Within HSE, an As dangling bond with one As, one Ga and one In back-bond near the Al2O3/As-terminated In0.5Ga0.5As(001) interface (1.3 Å into the In0.5Ga0.5As from interface 1, the upper As-terminated (001) face of In0.5Ga0.5As against Al2O3, total charge -1, reaction: As-H → bare As + H in a nearby bond) (remark: one path at one site in one model; the bonds that change differ from those named; an end point may not be fully relaxed; may include a change elsewhere in the stack; more than one step, with one saddle converged; not checked against measurements) is found to have an energy of the transition state relative to the neutral passivated site alone and an electron at the conduction edge of In0.5Ga0.5As of 1.37 eV.